DFT results

fully strained Si₀.₅Ge₀.₅ on Si(001), Ge atom (bonded to 2 Si at 2.38 Å and 2 Ge at 2.42 to 2.44 Å; 4.4 Å from the defect's centre; 0.7 Å into the Si0.5Ge0.5 from the interface) at interstitial H (charge -1; 0.5 Å into the Si from the interface) in a stack | HSE06 ΔSCF (remark: atoms' shifts narrowly missed their lab check; one small model of the interface) | core-level Ge 2p binding-energy shift (relative to the same atom without the defect) -0.24 eV
Ge (germanium), V_Ge–As_Ge, at the measured lattice, charge -1, atom: Ge with 3 Ge at 2.45 to 2.46 Å and 1 As at 2.48 Å, 2.5 Å from the defect | HSE06 ΔSCF on r2SCAN geometries (remark: such values missed their lab check; the ground state's spin is unsure; one k-point can split like atoms by about 0.3 eV) | core-level Ge 2p binding-energy shift (relative to the perfect crystal) -0.11 eV